Calculated properties

At the PBEsol + Boltzmann transport with a constant mean free path level, ScAuSi (space group P-6m2) (r2SCAN lattice parameters and atomic positions) (remark: not checked against measurements) shows a transverse orbital magnetoresistance Δρ/ρ (averaged over three axes, with field times mean free path at 100 T nm) of 1.1 %, a transverse orbital magnetoresistance Δρ/ρ (averaged over three axes, with field times mean free path at 1000 T nm) of 71 %, a longitudinal orbital magnetoresistance Δρ/ρ (averaged over three axes, with field times mean free path at 100 T nm) of 0.18 % and a longitudinal orbital magnetoresistance Δρ/ρ (averaged over three axes, with field times mean free path at 1000 T nm) of 4.4 %.

According to LAK + Boltzmann transport with a constant mean free path, C15 LaNi2 (r2SCAN lattice parameters and atomic positions) (remark: not checked against measurements) has a transverse orbital magnetoresistance Δρ/ρ (averaged over three axes, with field times mean free path at 100 T nm) of 0.55 %, a transverse orbital magnetoresistance Δρ/ρ (averaged over three axes, with field times mean free path at 1000 T nm) of 34 %, a longitudinal orbital magnetoresistance Δρ/ρ (averaged over three axes, with field times mean free path at 100 T nm) of 0.11 % and a longitudinal orbital magnetoresistance Δρ/ρ (averaged over three axes, with field times mean free path at 1000 T nm) of 3.3 %.

At the r2SCAN + Boltzmann transport with a constant mean free path level, Ni2In-type Zr2Al (r2SCAN lattice parameters and atomic positions) (remark: not checked against measurements) shows a transverse orbital magnetoresistance Δρ/ρ (averaged over three axes, with field times mean free path at 100 T nm) of 0.94 %, a transverse orbital magnetoresistance Δρ/ρ (averaged over three axes, with field times mean free path at 1000 T nm) of 32 %, a longitudinal orbital magnetoresistance Δρ/ρ (averaged over three axes, with field times mean free path at 100 T nm) of 0.29 % and a longitudinal orbital magnetoresistance Δρ/ρ (averaged over three axes, with field times mean free path at 1000 T nm) of 8.6 %.

At the PBEsol + Boltzmann transport with a constant mean free path level, YCBr (space group C2/m) (r2SCAN cell and atomic positions, with c > a > b) (remark: not checked against measurements; without dispersion, so weakly bound layers or chains may lie too far apart) shows a transverse orbital magnetoresistance Δρ/ρ (averaged over three axes, with field times mean free path at 100 T nm) of 0.94 %, a transverse orbital magnetoresistance Δρ/ρ (averaged over three axes, with field times mean free path at 1000 T nm) of 38 %, a longitudinal orbital magnetoresistance Δρ/ρ (averaged over three axes, with field times mean free path at 100 T nm) of 0.69 % and a longitudinal orbital magnetoresistance Δρ/ρ (averaged over three axes, with field times mean free path at 1000 T nm) of 19 %.

At the r2SCAN + Boltzmann transport with a constant mean free path level, RhB (space group P63/mmc) (r2SCAN structure) (remark: not checked against measurements) shows a transverse orbital magnetoresistance Δρ/ρ (averaged over three axes, with field times mean free path at 100 T nm) of 0.42 %, a transverse orbital magnetoresistance Δρ/ρ (averaged over three axes, with field times mean free path at 1000 T nm) of 28 %, a longitudinal orbital magnetoresistance Δρ/ρ (averaged over three axes, with field times mean free path at 100 T nm) of 0.18 % and a longitudinal orbital magnetoresistance Δρ/ρ (averaged over three axes, with field times mean free path at 1000 T nm) of 11 %.

According to r2SCAN with spin–orbit coupling + Boltzmann transport with a constant mean free path, SrPtSb (space group P-6m2) (r2SCAN lattice parameters and atomic positions) (remark: not checked against measurements; without dispersion, so weakly bound layers or chains may lie too far apart) has a transverse orbital magnetoresistance Δρ/ρ (averaged over three axes, with field times mean free path at 100 T nm) of 0.24 %, a transverse orbital magnetoresistance Δρ/ρ (averaged over three axes, with field times mean free path at 1000 T nm) of 9.0 %, a longitudinal orbital magnetoresistance Δρ/ρ (averaged over three axes, with field times mean free path at 100 T nm) of 0.036 % and a longitudinal orbital magnetoresistance Δρ/ρ (averaged over three axes, with field times mean free path at 1000 T nm) of 2.1 %.

According to LAK + Boltzmann transport with a constant mean free path, LaIr5 (space group P6/mmm) (r2SCAN lattice parameters and atomic positions) (remark: not checked against measurements) has a transverse orbital magnetoresistance Δρ/ρ (averaged over three axes, with field times mean free path at 100 T nm) of 3.1 %, a transverse orbital magnetoresistance Δρ/ρ (averaged over three axes, with field times mean free path at 1000 T nm) of 69 %, a longitudinal orbital magnetoresistance Δρ/ρ (averaged over three axes, with field times mean free path at 100 T nm) of 1.5 % and a longitudinal orbital magnetoresistance Δρ/ρ (averaged over three axes, with field times mean free path at 1000 T nm) of 22 %.

At the LAK + Boltzmann transport with a constant mean free path level, BaPd2As2 (space group I4/mmm) (r2SCAN lattice parameters and atomic positions) (remark: not checked against measurements) shows a transverse orbital magnetoresistance Δρ/ρ (averaged over three axes, with field times mean free path at 100 T nm) of 5.2 %, a transverse orbital magnetoresistance Δρ/ρ (averaged over three axes, with field times mean free path at 1000 T nm) of 75 %, a longitudinal orbital magnetoresistance Δρ/ρ (averaged over three axes, with field times mean free path at 100 T nm) of 1.9 % and a longitudinal orbital magnetoresistance Δρ/ρ (averaged over three axes, with field times mean free path at 1000 T nm) of 24 %.

According to PBEsol + Boltzmann transport with a constant mean free path, ScAuAl (space group P-62c) (r2SCAN lattice parameters and atomic positions) (remark: not checked against measurements) has a transverse orbital magnetoresistance Δρ/ρ (averaged over three axes, with field times mean free path at 100 T nm) of 3.2 %, a transverse orbital magnetoresistance Δρ/ρ (averaged over three axes, with field times mean free path at 1000 T nm) of 40 %, a longitudinal orbital magnetoresistance Δρ/ρ (averaged over three axes, with field times mean free path at 100 T nm) of 0.87 % and a longitudinal orbital magnetoresistance Δρ/ρ (averaged over three axes, with field times mean free path at 1000 T nm) of 8.6 %.

At the r2SCAN + Boltzmann transport with a constant mean free path level, CaPd3O4 (space group Pm-3n) (r2SCAN lattice parameters and atomic positions) (remark: not checked against measurements; it has a gap, or nearly one, in some functional, so may be no metal) shows a transverse orbital magnetoresistance Δρ/ρ (averaged over three axes, with field times mean free path at 100 T nm) of 4.2 %, a transverse orbital magnetoresistance Δρ/ρ (averaged over three axes, with field times mean free path at 1000 T nm) of 150 %, a longitudinal orbital magnetoresistance Δρ/ρ (averaged over three axes, with field times mean free path at 100 T nm) of 1.4 % and a longitudinal orbital magnetoresistance Δρ/ρ (averaged over three axes, with field times mean free path at 1000 T nm) of 20 %.

According to PBEsol + Boltzmann transport with a constant mean free path, L21 YAu2In (r2SCAN lattice parameters and atomic positions) (remark: not checked against measurements) has a transverse orbital magnetoresistance Δρ/ρ (averaged over three axes, with field times mean free path at 100 T nm) of 1.6 %, a transverse orbital magnetoresistance Δρ/ρ (averaged over three axes, with field times mean free path at 1000 T nm) of 47 %, a longitudinal orbital magnetoresistance Δρ/ρ (averaged over three axes, with field times mean free path at 100 T nm) of 1.0 % and a longitudinal orbital magnetoresistance Δρ/ρ (averaged over three axes, with field times mean free path at 1000 T nm) of 17 %.

At the r2SCAN + Boltzmann transport with a constant mean free path level, CaCuIn2 (space group Cmcm) (r2SCAN-relaxed structure, a < c < b) (remark: not checked against measurements) shows a transverse orbital magnetoresistance Δρ/ρ (averaged over three axes, with field times mean free path at 100 T nm) of 1.5 %, a transverse orbital magnetoresistance Δρ/ρ (averaged over three axes, with field times mean free path at 1000 T nm) of 34 %, a longitudinal orbital magnetoresistance Δρ/ρ (averaged over three axes, with field times mean free path at 100 T nm) of 0.57 % and a longitudinal orbital magnetoresistance Δρ/ρ (averaged over three axes, with field times mean free path at 1000 T nm) of 12 %.

According to r2SCAN with spin–orbit coupling + Boltzmann transport with a constant mean free path, SrPd2Bi2 (space group P4/nmm) (r2SCAN lattice parameters and atomic positions) (remark: not checked against measurements; without dispersion, so weakly bound layers or chains may lie too far apart) has a transverse orbital magnetoresistance Δρ/ρ (averaged over three axes, with field times mean free path at 100 T nm) of 2.8 %, a transverse orbital magnetoresistance Δρ/ρ (averaged over three axes, with field times mean free path at 1000 T nm) of 65 %, a longitudinal orbital magnetoresistance Δρ/ρ (averaged over three axes, with field times mean free path at 100 T nm) of 0.95 % and a longitudinal orbital magnetoresistance Δρ/ρ (averaged over three axes, with field times mean free path at 1000 T nm) of 11 %.

At the HSE06 + Boltzmann transport with a constant mean free path level, CaZn11 (space group I41/amd) (r2SCAN lattice parameters and atomic positions) (remark: not checked against measurements) shows a transverse orbital magnetoresistance Δρ/ρ (averaged over three axes, with field times mean free path at 100 T nm) of 3.3 %, a transverse orbital magnetoresistance Δρ/ρ (averaged over three axes, with field times mean free path at 1000 T nm) of 58 %, a longitudinal orbital magnetoresistance Δρ/ρ (averaged over three axes, with field times mean free path at 100 T nm) of 1.7 % and a longitudinal orbital magnetoresistance Δρ/ρ (averaged over three axes, with field times mean free path at 1000 T nm) of 18 %.

At the LAK + Boltzmann transport with a constant mean free path level, Y5S7 (space group C2/m) (r2SCAN structure, axes b < c < a) (remark: not checked against measurements) shows a transverse orbital magnetoresistance Δρ/ρ (averaged over three axes, with field times mean free path at 100 T nm) of 0.84 %, a transverse orbital magnetoresistance Δρ/ρ (averaged over three axes, with field times mean free path at 1000 T nm) of 45 %, a longitudinal orbital magnetoresistance Δρ/ρ (averaged over three axes, with field times mean free path at 100 T nm) of 0.18 % and a longitudinal orbital magnetoresistance Δρ/ρ (averaged over three axes, with field times mean free path at 1000 T nm) of 7.5 %.

According to LAK + Boltzmann transport with a constant mean free path, MgAg2Cd (space group Fm-3m) (r2SCAN lattice parameters and atomic positions) (remark: not checked against measurements) has a transverse orbital magnetoresistance Δρ/ρ (averaged over three axes, with field times mean free path at 100 T nm) of 0.84 %, a transverse orbital magnetoresistance Δρ/ρ (averaged over three axes, with field times mean free path at 1000 T nm) of 23 %, a longitudinal orbital magnetoresistance Δρ/ρ (averaged over three axes, with field times mean free path at 100 T nm) of 0.31 % and a longitudinal orbital magnetoresistance Δρ/ρ (averaged over three axes, with field times mean free path at 1000 T nm) of 10 %.

According to LAK + Boltzmann transport with a constant mean free path, dinickel germanide (space group Pnma) (r2SCAN cell and atomic positions, with c > a > b) (remark: not checked against measurements) has a transverse orbital magnetoresistance Δρ/ρ (averaged over three axes, with field times mean free path at 100 T nm) of 1.1 %, a transverse orbital magnetoresistance Δρ/ρ (averaged over three axes, with field times mean free path at 1000 T nm) of 24 %, a longitudinal orbital magnetoresistance Δρ/ρ (averaged over three axes, with field times mean free path at 100 T nm) of 0.71 % and a longitudinal orbital magnetoresistance Δρ/ρ (averaged over three axes, with field times mean free path at 1000 T nm) of 14 %.

According to r2SCAN with spin–orbit coupling + Boltzmann transport with a constant mean free path, PdSn3 (space group Cmce) (r2SCAN structure, axes b < c < a) (remark: not checked against measurements) has a transverse orbital magnetoresistance Δρ/ρ (averaged over three axes, with field times mean free path at 100 T nm) of 4.9 %, a transverse orbital magnetoresistance Δρ/ρ (averaged over three axes, with field times mean free path at 1000 T nm) of 90 %, a longitudinal orbital magnetoresistance Δρ/ρ (averaged over three axes, with field times mean free path at 100 T nm) of 2.3 % and a longitudinal orbital magnetoresistance Δρ/ρ (averaged over three axes, with field times mean free path at 1000 T nm) of 29 %.

According to LAK + Boltzmann transport with a constant mean free path, Cu3Au-type ZrPt3 (r2SCAN lattice parameters and atomic positions) (remark: not checked against measurements) has a transverse orbital magnetoresistance Δρ/ρ (averaged over three axes, with field times mean free path at 100 T nm) of 1.2 %, a transverse orbital magnetoresistance Δρ/ρ (averaged over three axes, with field times mean free path at 1000 T nm) of 68 %, a longitudinal orbital magnetoresistance Δρ/ρ (averaged over three axes, with field times mean free path at 100 T nm) of 0.058 % and a longitudinal orbital magnetoresistance Δρ/ρ (averaged over three axes, with field times mean free path at 1000 T nm) of 0.56 %.

According to r2SCAN with spin–orbit coupling + Boltzmann transport with a constant mean free path, ZrPtAl (space group P-62m) (r2SCAN lattice parameters and atomic positions) (remark: not checked against measurements) has a transverse orbital magnetoresistance Δρ/ρ (averaged over three axes, with field times mean free path at 100 T nm) of 1.1 %, a transverse orbital magnetoresistance Δρ/ρ (averaged over three axes, with field times mean free path at 1000 T nm) of 35 %, a longitudinal orbital magnetoresistance Δρ/ρ (averaged over three axes, with field times mean free path at 100 T nm) of 0.47 % and a longitudinal orbital magnetoresistance Δρ/ρ (averaged over three axes, with field times mean free path at 1000 T nm) of 13 %.

At the r2SCAN + Boltzmann transport with a constant mean free path level, LiNi2Si (space group Fm-3m) (r2SCAN structure) (remark: not checked against measurements) shows a transverse orbital magnetoresistance Δρ/ρ (averaged over three axes, with field times mean free path at 100 T nm) of 0.81 %, a transverse orbital magnetoresistance Δρ/ρ (averaged over three axes, with field times mean free path at 1000 T nm) of 19 %, a longitudinal orbital magnetoresistance Δρ/ρ (averaged over three axes, with field times mean free path at 100 T nm) of 0.13 % and a longitudinal orbital magnetoresistance Δρ/ρ (averaged over three axes, with field times mean free path at 1000 T nm) of 3.5 %.

At the LAK + Boltzmann transport with a constant mean free path level, SrPdSn3 (space group I4mm) (r2SCAN lattice parameters and atomic positions) (remark: not checked against measurements) shows a transverse orbital magnetoresistance Δρ/ρ (averaged over three axes, with field times mean free path at 100 T nm) of 2.5 %, a transverse orbital magnetoresistance Δρ/ρ (averaged over three axes, with field times mean free path at 1000 T nm) of 56 %, a longitudinal orbital magnetoresistance Δρ/ρ (averaged over three axes, with field times mean free path at 100 T nm) of 1.5 % and a longitudinal orbital magnetoresistance Δρ/ρ (averaged over three axes, with field times mean free path at 1000 T nm) of 22 %.

At the r2SCAN with spin–orbit coupling + Boltzmann transport with a constant mean free path level, CrB-type YGe (space group Cmcm) (r2SCAN structure, axes c < a < b) (remark: not checked against measurements) shows a transverse orbital magnetoresistance Δρ/ρ (averaged over three axes, with field times mean free path at 100 T nm) of 0.84 %, a transverse orbital magnetoresistance Δρ/ρ (averaged over three axes, with field times mean free path at 1000 T nm) of 30 %, a longitudinal orbital magnetoresistance Δρ/ρ (averaged over three axes, with field times mean free path at 100 T nm) of 0.42 % and a longitudinal orbital magnetoresistance Δρ/ρ (averaged over three axes, with field times mean free path at 1000 T nm) of 16 %.

At the LAK + Boltzmann transport with a constant mean free path level, CsCl-type CaTl (r2SCAN lattice parameters and atomic positions) (remark: not checked against measurements) shows a transverse orbital magnetoresistance Δρ/ρ (averaged over three axes, with field times mean free path at 100 T nm) of 1.4 %, a transverse orbital magnetoresistance Δρ/ρ (averaged over three axes, with field times mean free path at 1000 T nm) of 28 %, a longitudinal orbital magnetoresistance Δρ/ρ (averaged over three axes, with field times mean free path at 100 T nm) of 0.20 % and a longitudinal orbital magnetoresistance Δρ/ρ (averaged over three axes, with field times mean free path at 1000 T nm) of 2.9 %.

At the r2SCAN with spin–orbit coupling + Boltzmann transport with a constant mean free path level, ZrOs2 (space group P63/mmc) (r2SCAN structure) (remark: not checked against measurements) shows a transverse orbital magnetoresistance Δρ/ρ (averaged over three axes, with field times mean free path at 100 T nm) of 2.1 %, a transverse orbital magnetoresistance Δρ/ρ (averaged over three axes, with field times mean free path at 1000 T nm) of 60 %, a longitudinal orbital magnetoresistance Δρ/ρ (averaged over three axes, with field times mean free path at 100 T nm) of 0.94 % and a longitudinal orbital magnetoresistance Δρ/ρ (averaged over three axes, with field times mean free path at 1000 T nm) of 23 %.

At the HSE06 + Boltzmann transport with a constant mean free path level, A7 phosphorus (space group R-3m) (r2SCAN lattice parameters and atomic positions) (remark: not checked against measurements; without dispersion, so weakly bound layers or chains may lie too far apart) shows a transverse orbital magnetoresistance Δρ/ρ (averaged over three axes, with field times mean free path at 100 T nm) of 4.6 %, a transverse orbital magnetoresistance Δρ/ρ (averaged over three axes, with field times mean free path at 1000 T nm) of 140 %, a longitudinal orbital magnetoresistance Δρ/ρ (averaged over three axes, with field times mean free path at 100 T nm) of 1.9 % and a longitudinal orbital magnetoresistance Δρ/ρ (averaged over three axes, with field times mean free path at 1000 T nm) of 40 %.

At the r2SCAN + Boltzmann transport with a constant mean free path level, B2 ScRh (space group Pm-3m) (r2SCAN lattice parameters and atomic positions) (remark: not checked against measurements) shows a transverse orbital magnetoresistance Δρ/ρ (averaged over three axes, with field times mean free path at 100 T nm) of 3.0 %, a transverse orbital magnetoresistance Δρ/ρ (averaged over three axes, with field times mean free path at 1000 T nm) of 64 %, a longitudinal orbital magnetoresistance Δρ/ρ (averaged over three axes, with field times mean free path at 100 T nm) of 0.29 % and a longitudinal orbital magnetoresistance Δρ/ρ (averaged over three axes, with field times mean free path at 1000 T nm) of 2.8 %.

According to PBEsol + Boltzmann transport with a constant mean free path, Y2Au2Sn (space group P42/mnm) (r2SCAN structure) (remark: not checked against measurements) has a transverse orbital magnetoresistance Δρ/ρ (averaged over three axes, with field times mean free path at 100 T nm) of 4.2 %, a transverse orbital magnetoresistance Δρ/ρ (averaged over three axes, with field times mean free path at 1000 T nm) of 79 %, a longitudinal orbital magnetoresistance Δρ/ρ (averaged over three axes, with field times mean free path at 100 T nm) of 1.5 % and a longitudinal orbital magnetoresistance Δρ/ρ (averaged over three axes, with field times mean free path at 1000 T nm) of 17 %.

At the r2SCAN + Boltzmann transport with a constant mean free path level, β-TiCu4 (r2SCAN cell and atomic positions, with c > a > b) (remark: not checked against measurements) shows a transverse orbital magnetoresistance Δρ/ρ (averaged over three axes, with field times mean free path at 100 T nm) of 2.0 %, a transverse orbital magnetoresistance Δρ/ρ (averaged over three axes, with field times mean free path at 1000 T nm) of 47 %, a longitudinal orbital magnetoresistance Δρ/ρ (averaged over three axes, with field times mean free path at 100 T nm) of 1.2 % and a longitudinal orbital magnetoresistance Δρ/ρ (averaged over three axes, with field times mean free path at 1000 T nm) of 20 %.

According to r2SCAN + Boltzmann transport with a constant mean free path, dicopper antimonide (space group P4/nmm) (r2SCAN lattice parameters and atomic positions) (remark: not checked against measurements) has a transverse orbital magnetoresistance Δρ/ρ (averaged over three axes, with field times mean free path at 100 T nm) of 1.1 %, a transverse orbital magnetoresistance Δρ/ρ (averaged over three axes, with field times mean free path at 1000 T nm) of 32 %, a longitudinal orbital magnetoresistance Δρ/ρ (averaged over three axes, with field times mean free path at 100 T nm) of 0.45 % and a longitudinal orbital magnetoresistance Δρ/ρ (averaged over three axes, with field times mean free path at 1000 T nm) of 12 %.

According to HSE06 + Boltzmann transport with a constant mean free path, C14 TaCr2 (r2SCAN lattice parameters and atomic positions) (remark: not checked against measurements) has a transverse orbital magnetoresistance Δρ/ρ (averaged over three axes, with field times mean free path at 100 T nm) of 1.1 %, a transverse orbital magnetoresistance Δρ/ρ (averaged over three axes, with field times mean free path at 1000 T nm) of 27 %, a longitudinal orbital magnetoresistance Δρ/ρ (averaged over three axes, with field times mean free path at 100 T nm) of 0.28 % and a longitudinal orbital magnetoresistance Δρ/ρ (averaged over three axes, with field times mean free path at 1000 T nm) of 6.0 %.

According to HSE06 + Boltzmann transport with a constant mean free path, full-Heusler LiRhGa2 (r2SCAN lattice parameters and atomic positions) (remark: not checked against measurements) has a transverse orbital magnetoresistance Δρ/ρ (averaged over three axes, with field times mean free path at 100 T nm) of 0.42 %, a transverse orbital magnetoresistance Δρ/ρ (averaged over three axes, with field times mean free path at 1000 T nm) of 14 %, a longitudinal orbital magnetoresistance Δρ/ρ (averaged over three axes, with field times mean free path at 100 T nm) of 0.24 % and a longitudinal orbital magnetoresistance Δρ/ρ (averaged over three axes, with field times mean free path at 1000 T nm) of 9.6 %.